DFT results

NiPt8 (No. 139) by WC => calculated energy band gap 0.00 eV
MoP2 (No. 205) by PBEsol+SOC => net spin moment 0.67 Bohr magnetons per atom
orthorhombic Sr2Si by r²SCAN => calculated minimum direct band gap 0.621 eV
Hg2Au2La (No. 139) by GGA-PBEsol => calculated energy band gap 0.00 eV